Crystal	Space group	Case	Theory	Remark	Result
zinc blende ZnTe	-	+1.6% equibiaxial strain in (001)	PBEsol	-	lowest optical phonon at the zone centre (negative if imaginary) 176.0 cm⁻¹
InGaSb2	Cm	Cm order with 56% unlike pairs	r²SCAN	doubtful: it includes the strain energy of another functional's geometry	energy relative to the Cm order with 39% unlike pairs -2.908 meV/atom
Sc2AlN3	C2/m	-	GLLB-SC	-	calculated band gap 1.85 eV
tetragonal zirconium oxysulfide	P4/nmm, No. 129	(001) biaxial strain, ε<sub>∥</sub> = +2%, ε<sub>⊥</sub> = 0	LDA	doubtful	mean electronic relative permittivity 10.50; long-wavelength refractive index (mean over directions) 3.241